- Hf₂ZrSSe₅ (P3m1), (0001)-plane biaxial strain: -0.8%: vdW-DF-C09 strain energy per atom 1.408 meV/atom, mean in-plane stress (negative in compression) -1.189 GPa